Simulation summary

[r²SCAN+rVV10] MeCHO adsorbed on Si0.5Ge0.5(100)-(2×1), with one H on each dimer atom, coverage 0.82 per nm², intact (remark: one random arrangement of the alloy; at best metastable, as a reacted form is lower in r2SCAN+rVV10): closest nonbonded contact between adsorbate O and surface Ge = 3.13 angstrom, largest-magnitude change in C-O bond length on adsorption (signed) = 0.006 angstrom, largest change in C-C bond length on adsorption = -0.004 angstrom, largest-magnitude change in C-H bond length on adsorption (signed) = -0.003 angstrom
[r²SCAN+rVV10] H2O adsorbed on germanium (100)-(2×1) terminated with one H per dimer atom, molecularly adsorbed at 0.78 per nm²: closest nonbonded contact between adsorbate O and surface Ge = 3.30 angstrom, largest-magnitude change in O-H bond length on adsorption (signed) = 0.003 angstrom